DFT results

When Ca2ScNbO6 (P4/mmm) is calculated with DFT-PBEsol, the volume is 13 Å³ per atom.